DFT results

According to AM05, In₂ScAlN₄ (No. 8) (-2% uniaxial strain along [100]) has a mean electron mass of 0.20 electron masses.

At the PBE+D3(BJ) level, WReS3Te (P3m1) shows a bulk modulus of 62 GPa.